Computed values

LiTaO3 (Pm-3m); GW (G0W0 from LDA); calculated smallest direct gap 4.748 eV; vs lab value: LiTaO3 (R3c): smallest direct gap = 4.9 eV (298 K)
LuAlO3 (I4/mcm); HSE06@PBE; calculated smallest direct gap 5.929 eV
rocksalt zinc(II) oxide; HSE06; calculated smallest direct gap 3.919 eV; vs lab value: ZnO (wurtzite, P63mc): band gap = 3.2 eV
Ag3SBr (silver sulfide bromide) (R32, No. 155); MS2; calculated smallest direct gap 1.209 eV